Simulation summary

With PBEsol+DMFT, we obtain for Pb2Fe (space group No. 140) a calculated E_g of 0.0 eV.